Relaxed structures from a DFT study of V on Si's site at the 90° Shockley partial in Si (Fd-3m)

They can include metastable forms and reference structures, such as a clean host or a free molecule. Learned potentials proposed many of the starting structures, and made any amorphous part.

The defect in the dipole's cell (Si575V, charge +1, net moment 1.2 μB), relaxed in r2SCAN:
576
Lattice="18.8433 -18.9121 -0.0004 21.0148 18.9121 -0.0003 0 0 15.3992" pbc="T T T"
Si 16.436 -13.003 0.036
Si 23.079 -12.993 0.045
Si 18.656 -12.213 0.034
Si 25.254 -12.159 0.04
Si 11.926 -9.853 0.026
Si 7.478 -6.654 0.048
Si 9.708 -5.787 0.045
Si 30.711 5.784 0.038
Si 32.939 6.657 0.038
Si 26.258 9.058 0.002
Si 28.496 9.859 0.03
Si 15.165 12.167 0.031
Si 21.755 12.209 0.032
Si 17.338 12.998 0.028
Si 23.971 12.997 0.043
Si 20.999 -16.154 0.093
Si 16.52 -15.368 0.069
Si 9.698 -3.371 0.066
Si 31.768 -2.811 0.089
Si 5.066 -2.749 0.103
Si 37.841 -0.405 0.118
Si 35.515 0.363 0.107
Si 35.311 2.739 0.062
Si 8.647 2.895 0.13
Si 30.709 3.355 0.051
Si 4.335 3.566 0.099
Si 17.235 15.351 0.071
Si 23.869 15.357 0.082
Si 19.409 16.162 0.074
Si 2.47 0.4 0.178
Si 4.73 -0.394 0.254
Si 9.092 0.617 0.532
Si 31.026 -0.617 0.716
Si 11.363 0.625 1.426
Si 28.862 -0.676 1.612
Si 15.751 -0.398 1.697
Si 26.382 -3.632 1.838
Si 13.153 -3.475 1.825
Si 19.904 -3.543 1.838
Si 28.583 -2.971 1.83
Si 15.454 -2.744 1.824
Si 22.14 -2.738 1.835
Si 22.4 -0.386 1.789
Si 18.015 0.389 1.763
Si 24.648 0.413 1.757
Si 18.291 2.739 1.821
Si 24.962 2.757 1.849
Si 11.776 2.908 1.786
Si 20.526 3.544 1.837
Si 13.991 3.593 1.806
Si 14.053 5.932 1.846
Si 21.935 -9.856 1.921
Si 15.29 -9.841 1.925
Si 28.52 -9.797 1.873
Si 17.523 -9.058 1.917
Si 24.131 -9.055 1.915
Si 30.74 -6.789 1.874
Si 17.56 -6.694 1.878
Si 24.145 -6.716 1.88
Si 26.346 -5.959 1.861
Si 32.909 -5.957 1.948
Si 13.087 -5.855 1.878
Si 19.793 -5.904 1.874
Si 27.256 3.5 1.863
Si 20.636 5.905 1.871
Si 27.333 5.875 1.899
Si 16.26 6.698 1.867
Si 22.868 6.697 1.882
Si 9.685 6.799 1.865
Si 16.282 9.043 1.904
Si 22.902 9.061 1.917
Si 11.906 9.807 1.873
Si 18.479 9.849 1.912
Si 25.133 9.847 1.93
Si 18.44 12.205 1.948
Si 17.669 -16.149 1.999
Si 19.873 -15.36 2.006
Si 13.082 -13.02 1.967
Si 19.772 -13.002 1.965
Si 15.309 -12.213 1.958
Si 21.972 -12.21 1.962
Si 10.814 -9.026 1.953
Si 10.829 -6.621 1.957
Si 6.321 -5.886 1.977
Si 32.849 -3.613 2.001
Si 6.247 -3.514 2.013
Si 34.986 -2.754 2.007
Si 8.469 -2.649 2.026
Si 38.947 0.397 2.045
Si 31.939 2.671 2.023
Si 5.436 2.768 2.033
Si 34.166 3.519 1.995
Si 7.566 3.659 2.041
Si 7.506 5.991 1.971
Si 29.594 6.628 1.955
Si 29.61 9.034 1.955
Si 25.11 12.219 1.962
Si 20.637 13.003 1.958
Si 20.526 15.362 1.996
Si 22.725 16.152 2.009
Si 1.366 -0.404 2.074
Si 34.565 -0.414 2.134
Si 5.806 0.421 2.199
Si 8.085 -0.313 2.389
Si 32.291 0.337 2.403
Si 12.38 -0.306 3.422
Si 27.974 0.32 3.563
Si 14.676 0.403 3.6
Si 12.03 -2.647 3.742
Si 19.083 -0.401 3.704
Si 25.705 -0.402 3.665
Si 21.333 0.407 3.72
Si 15 2.747 3.725
Si 17.224 3.53 3.749
Si 10.772 3.756 3.736
Si 18.634 -9.844 3.848
Si 25.222 -9.83 3.845
Si 20.848 -9.054 3.842
Si 27.42 -9.056 3.802
Si 14.168 -9.049 3.846
Si 14.199 -6.668 3.808
Si 20.88 -6.694 3.806
Si 27.421 -6.737 3.789
Si 29.643 -6.061 3.79
Si 16.454 -5.904 3.799
Si 23.093 -5.894 3.801
Si 29.641 -3.758 3.767
Si 16.556 -3.54 3.757
Si 23.192 -3.536 3.771
Si 18.818 -2.754 3.761
Si 25.41 -2.751 3.757
Si 28.383 2.665 3.774
Si 21.608 2.759 3.766
Si 23.865 3.552 3.776
Si 17.328 5.887 3.786
Si 23.971 5.915 3.809
Si 10.778 6.061 3.778
Si 12.999 6.736 3.776
Si 19.542 6.691 3.799
Si 26.223 6.686 3.825
Si 13.003 9.056 3.798
Si 19.576 9.052 3.832
Si 15.197 9.839 3.827
Si 21.789 9.847 3.844
Si 20.996 -16.154 3.937
Si 16.546 -15.351 3.923
Si 16.448 -12.99 3.888
Si 23.076 -12.996 3.894
Si 18.665 -12.206 3.885
Si 25.252 -12.164 3.89
Si 11.928 -9.849 3.877
Si 7.477 -6.652 3.897
Si 9.709 -5.786 3.894
Si 9.699 -3.371 3.916
Si 5.068 -2.747 3.946
Si 35.346 2.762 3.93
Si 30.718 3.387 3.919
Si 4.334 3.563 3.946
Si 30.711 5.802 3.895
Si 32.945 6.664 3.89
Si 26.256 9.064 3.855
Si 28.496 9.861 3.879
Si 15.165 12.177 3.865
Si 21.757 12.209 3.876
Si 17.343 13 3.876
Si 23.972 12.998 3.889
Si 17.242 15.354 3.922
Si 23.871 15.359 3.926
Si 19.418 16.162 3.93
Si 31.766 -2.873 3.95
Si 37.922 -0.394 4.001
Si 2.464 0.399 4.004
Si 35.658 0.403 4.033
Si 8.645 2.895 3.979
Si 4.726 -0.393 4.089
Si 31.314 -0.603 4.398
Si 9.089 0.617 4.381
Si 11.36 0.626 5.275
Si 29.066 -0.617 5.365
Si 15.753 -0.398 5.554
Si 22.412 -0.387 5.644
Si 18.018 0.39 5.627
Si 24.666 0.407 5.612
Si 11.775 2.908 5.636
Si 28.519 -9.802 5.724
Si 30.74 -6.794 5.721
Si 17.56 -6.691 5.731
Si 24.165 -6.696 5.73
Si 13.088 -5.853 5.729
Si 19.793 -5.902 5.727
Si 26.37 -5.928 5.711
Si 26.432 -3.59 5.683
Si 13.154 -3.473 5.676
Si 19.902 -3.542 5.694
Si 28.647 -2.904 5.669
Si 15.456 -2.743 5.677
Si 22.135 -2.737 5.693
Si 18.289 2.741 5.676
Si 24.972 2.754 5.695
Si 20.524 3.544 5.694
Si 27.272 3.493 5.705
Si 13.99 3.594 5.657
Si 14.053 5.933 5.699
Si 20.634 5.905 5.724
Si 27.337 5.872 5.744
Si 16.261 6.695 5.711
Si 22.865 6.699 5.737
Si 9.684 6.794 5.715
Si 16.286 9.039 5.742
Si 11.905 9.803 5.722
Si 13.089 -13.011 5.82
Si 19.783 -12.992 5.816
Si 15.316 -12.208 5.809
Si 21.982 -12.2 5.813
Si 15.293 -9.836 5.776
Si 21.945 -9.845 5.772
Si 17.525 -9.055 5.768
Si 10.816 -9.021 5.804
Si 24.142 -9.04 5.765
Si 10.83 -6.617 5.808
Si 32.92 -5.986 5.8
Si 6.319 -5.881 5.825
Si 32.86 -3.653 5.85
Si 34.179 3.529 5.848
Si 7.504 5.988 5.822
Si 29.595 6.64 5.807
Si 29.61 9.043 5.806
Si 22.901 9.064 5.768
Si 18.482 9.845 5.759
Si 25.131 9.851 5.783
Si 18.449 12.201 5.791
Si 25.108 12.222 5.813
Si 20.646 12.998 5.805
Si 20.543 15.355 5.841
Si 17.692 -16.139 5.853
Si 19.891 -15.349 5.857
Si 6.244 -3.509 5.862
Si 34.991 -2.761 5.855
Si 8.467 -2.648 5.875
Si 1.418 -0.4 5.93
Si 39.033 0.414 5.903
Si 31.957 2.663 5.872
Si 5.431 2.766 5.883
Si 7.563 3.657 5.891
Si 22.739 16.151 5.858
Si 34.622 -0.412 5.998
Si 5.793 0.418 6.045
Si 8.078 -0.312 6.236
Si 32.346 0.325 6.232
Si 12.374 -0.306 7.271
Si 28.08 0.323 7.368
Si 14.669 0.403 7.449
Si 25.784 -0.392 7.497
Si 27.429 -6.73 7.638
Si 29.649 -6.053 7.636
Si 29.658 -3.749 7.611
Si 16.56 -3.537 7.61
Si 23.214 -3.526 7.618
Si 18.823 -2.751 7.617
Si 25.437 -2.735 7.602
Si 12.027 -2.647 7.591
Si 19.104 -0.401 7.563
Si 21.368 0.404 7.586
Si 14.998 2.747 7.575
Si 28.405 2.67 7.619
Si 21.617 2.758 7.617
Si 17.22 3.536 7.601
Si 23.877 3.545 7.628
Si 10.771 3.756 7.587
Si 17.325 5.894 7.637
Si 10.777 6.061 7.63
Si 12.996 6.74 7.629
Si 19.541 6.693 7.65
Si 16.458 -12.982 7.738
Si 23.079 -12.992 7.746
Si 18.674 -12.199 7.736
Si 25.254 -12.16 7.741
Si 11.932 -9.841 7.727
Si 18.641 -9.837 7.698
Si 25.226 -9.825 7.695
Si 14.171 -9.044 7.697
Si 20.856 -9.047 7.693
Si 27.423 -9.05 7.651
Si 14.202 -6.664 7.659
Si 20.891 -6.687 7.656
Si 7.474 -6.645 7.745
Si 16.457 -5.901 7.651
Si 23.106 -5.884 7.651
Si 9.707 -5.784 7.743
Si 30.72 5.813 7.741
Si 23.974 5.91 7.659
Si 26.227 6.678 7.674
Si 32.953 6.673 7.741
Si 13 9.061 7.652
Si 19.575 9.052 7.682
Si 26.257 9.061 7.704
Si 15.206 9.815 7.673
Si 21.789 9.848 7.696
Si 28.492 9.872 7.726
Si 15.186 12.143 7.704
Si 21.757 12.21 7.73
Si 17.355 12.988 7.721
Si 23.972 12.998 7.743
Si 21 -16.152 7.793
Si 16.563 -15.342 7.774
Si 9.696 -3.369 7.765
Si 31.796 -2.904 7.794
Si 5.069 -2.748 7.801
Si 37.992 -0.394 7.834
Si 35.761 0.418 7.848
Si 35.368 2.768 7.778
Si 8.643 2.895 7.83
Si 30.734 3.399 7.759
Si 4.337 3.566 7.799
Si 17.264 15.341 7.756
Si 23.872 15.359 7.781
Si 19.437 16.156 7.77
Si 2.475 0.402 7.874
Si 4.733 -0.393 7.951
Si 31.358 -0.631 8.206
Si 9.083 0.617 8.231
Si 11.356 0.624 9.125
Si 29.137 -0.595 9.22
Si 15.747 -0.397 9.398
Si 26.454 -3.575 9.532
Si 13.151 -3.472 9.525
Si 19.92 -3.536 9.544
Si 28.669 -2.876 9.51
Si 15.451 -2.742 9.525
Si 22.162 -2.731 9.545
Si 22.482 -0.385 9.504
Si 18.01 0.393 9.468
Si 24.776 0.396 9.484
Si 18.289 2.743 9.523
Si 24.992 2.75 9.546
Si 11.773 2.906 9.486
Si 20.525 3.547 9.54
Si 13.988 3.592 9.506
Si 14.052 5.931 9.547
Si 15.3 -9.83 9.626
Si 21.95 -9.841 9.623
Si 28.521 -9.795 9.575
Si 17.531 -9.05 9.619
Si 24.147 -9.033 9.616
Si 30.74 -6.773 9.577
Si 17.568 -6.686 9.581
Si 24.175 -6.687 9.58
Si 32.943 -6.029 9.634
Si 13.087 -5.852 9.579
Si 19.803 -5.896 9.578
Si 26.382 -5.914 9.56
Si 27.286 3.481 9.557
Si 20.634 5.907 9.573
Si 27.344 5.865 9.594
Si 16.259 6.698 9.567
Si 22.866 6.699 9.585
Si 29.591 6.659 9.643
Si 9.685 6.8 9.566
Si 16.283 9.043 9.604
Si 22.901 9.063 9.618
Si 29.607 9.055 9.648
Si 11.903 9.819 9.577
Si 18.482 9.842 9.61
Si 25.132 9.848 9.632
Si 18.449 12.194 9.643
Si 17.688 -16.142 9.711
Si 19.888 -15.35 9.712
Si 13.101 -13.001 9.669
Si 19.783 -12.992 9.668
Si 15.325 -12.2 9.659
Si 21.983 -12.198 9.665
Si 10.815 -9.017 9.653
Si 10.829 -6.615 9.657
Si 6.319 -5.884 9.679
Si 32.913 -3.713 9.659
Si 6.244 -3.512 9.716
Si 35.024 -2.778 9.685
Si 8.467 -2.648 9.727
Si 31.98 2.697 9.708
Si 5.434 2.768 9.736
Si 34.199 3.541 9.698
Si 7.565 3.66 9.743
Si 7.506 5.992 9.673
Si 25.108 12.22 9.664
Si 20.644 12.998 9.659
Si 20.538 15.356 9.698
Si 22.735 16.151 9.713
Si 1.408 -0.4 9.795
Si 34.752 -0.415 9.783
Si 39.016 0.409 9.779
Si 5.798 0.421 9.904
Si 32.528 0.377 9.906
Si 8.08 -0.312 10.091
Si 12.374 -0.306 11.121
Si 28.301 0.287 11.344
Si 14.669 0.403 11.297
Si 12.026 -2.647 11.442
Si 19.095 -0.4 11.395
Si 25.915 -0.4 11.389
Si 21.354 0.406 11.405
Si 14.998 2.747 11.424
Si 17.221 3.535 11.45
Si 10.771 3.755 11.436
Si 18.64 -9.84 11.549
Si 25.234 -9.813 11.545
Si 14.171 -9.043 11.546
Si 20.857 -9.046 11.543
Si 27.433 -9.03 11.502
Si 14.201 -6.663 11.508
Si 20.898 -6.684 11.507
Si 27.446 -6.703 11.49
Si 29.661 -5.995 11.493
Si 16.456 -5.901 11.498
Si 23.116 -5.878 11.502
Si 29.667 -3.67 11.48
Si 16.558 -3.538 11.455
Si 23.238 -3.519 11.472
Si 18.82 -2.751 11.458
Si 25.472 -2.727 11.463
Si 28.43 2.665 11.469
Si 21.618 2.758 11.461
Si 23.88 3.545 11.47
Si 17.325 5.893 11.489
Si 23.976 5.909 11.506
Si 10.778 6.06 11.478
Si 12.997 6.737 11.476
Si 19.54 6.694 11.501
Si 26.23 6.676 11.521
Si 13.001 9.058 11.498
Si 19.574 9.054 11.535
Si 15.2 9.828 11.535
Si 21.788 9.847 11.547
Si 21.002 -16.151 11.646
Si 16.542 -15.355 11.629
Si 16.45 -12.992 11.591
Si 23.083 -12.987 11.596
Si 18.667 -12.203 11.587
Si 25.258 -12.151 11.591
Si 11.933 -9.839 11.575
Si 7.476 -6.652 11.599
Si 9.707 -5.786 11.595
Si 9.696 -3.37 11.617
Si 31.861 -2.947 11.578
Si 35.343 2.746 11.643
Si 30.719 3.447 11.583
Si 4.338 3.569 11.65
Si 30.717 5.841 11.566
Si 32.952 6.679 11.585
Si 26.258 9.058 11.553
Si 28.495 9.862 11.581
Si 15.172 12.162 11.581
Si 21.756 12.209 11.582
Si 17.351 12.979 11.572
Si 23.971 12.997 11.594
Si 17.255 15.325 11.611
Si 23.87 15.358 11.633
Si 19.424 16.155 11.629
Si 5.067 -2.748 11.653
Si 37.943 -0.398 11.71
Si 2.471 0.402 11.733
Si 8.645 2.895 11.68
Si 4.73 -0.393 11.805
Si 35.685 0.384 11.754
Si 31.896 -0.647 11.905
Si 9.087 0.617 12.083
Si 11.358 0.625 12.976
Si 15.75 -0.398 13.246
Si 29.396 -0.478 13.344
Si 22.437 -0.387 13.32
Si 18.014 0.391 13.312
Si 24.708 0.397 13.274
Si 11.775 2.907 13.336
Si 28.518 -9.8 13.422
Si 30.731 -6.787 13.419
Si 17.56 -6.694 13.428
Si 24.193 -6.669 13.431
Si 13.087 -5.854 13.428
Si 19.794 -5.903 13.423
Si 26.406 -5.88 13.414
Si 13.152 -3.474 13.375
Si 19.908 -3.542 13.386
Si 26.514 -3.527 13.394
Si 28.741 -2.775 13.413
Si 15.453 -2.743 13.373
Si 22.145 -2.736 13.381
Si 18.29 2.741 13.372
Si 24.987 2.746 13.388
Si 20.526 3.546 13.386
Si 27.288 3.476 13.402
Si 13.99 3.593 13.356
Si 14.053 5.932 13.397
Si 20.635 5.906 13.422
Si 27.344 5.859 13.441
Si 16.259 6.699 13.418
Si 22.867 6.698 13.433
Si 9.684 6.796 13.414
Si 11.9 9.808 13.419
Si 13.071 -13.033 13.514
Si 19.783 -12.992 13.518
Si 15.301 -12.221 13.506
Si 21.983 -12.194 13.514
Si 15.288 -9.845 13.474
Si 21.955 -9.835 13.472
Si 17.52 -9.06 13.467
Si 10.815 -9.023 13.503
Si 24.155 -9.021 13.465
Si 10.829 -6.619 13.507
Si 32.908 -5.989 13.513
Si 6.32 -5.885 13.529
Si 34.999 -2.789 13.532
Si 34.398 -0.497 13.547
Si 31.877 2.629 13.489
Si 34.121 3.498 13.54
Si 7.505 5.99 13.522
Si 29.599 6.632 13.502
Si 16.282 9.043 13.457
Si 29.611 9.036 13.506
Si 22.901 9.062 13.468
Si 18.479 9.847 13.464
Si 25.132 9.847 13.481
Si 18.443 12.202 13.502
Si 25.108 12.219 13.513
Si 20.641 12.998 13.511
Si 20.531 15.355 13.55
Si 17.683 -16.146 13.559
Si 19.884 -15.351 13.561
Si 32.86 -3.656 13.563
Si 6.245 -3.513 13.566
Si 8.467 -2.649 13.577
Si 38.995 0.404 13.635
Si 5.434 2.767 13.585
Si 7.565 3.658 13.592
Si 22.729 16.15 13.564
Si 1.395 -0.403 13.65
Si 5.8 0.419 13.754
Si 8.082 -0.313 13.942
V 31.909 0.219 14.042
Si 12.377 -0.306 14.97
Si 27.975 0.323 15.113
Si 14.673 0.402 15.146
Si 19.094 -0.402 15.243
Si 25.707 -0.392 15.217
Si 27.424 -9.047 15.349
Si 27.431 -6.725 15.339
Si 29.652 -6.051 15.342
Si 16.453 -5.905 15.347
Si 23.099 -5.89 15.347
Si 29.66 -3.745 15.328
Si 16.557 -3.54 15.304
Si 23.206 -3.534 15.31
Si 18.819 -2.754 15.306
Si 25.425 -2.741 15.299
Si 12.028 -2.648 15.291
Si 21.351 0.405 15.25
Si 14.999 2.746 15.273
Si 21.616 2.757 15.309
Si 17.222 3.534 15.299
Si 23.876 3.545 15.315
Si 10.773 3.757 15.286
Si 17.327 5.891 15.338
Si 10.778 6.061 15.327
Si 12.998 6.739 15.325
Si 19.541 6.693 15.35
Si 12.999 9.06 15.346
Si 18.631 -9.849 15.396
Si 25.226 -9.824 15.394
Si 14.165 -9.052 15.395
Si 20.848 -9.055 15.39
Si 14.199 -6.67 15.357
Si 20.884 -6.694 15.352
Si 28.372 2.66 15.35
Si 23.976 5.909 15.353
Si 26.229 6.677 15.367
Si 19.574 9.053 15.385
Si 15.197 9.832 15.385
Si 21.788 9.847 15.396
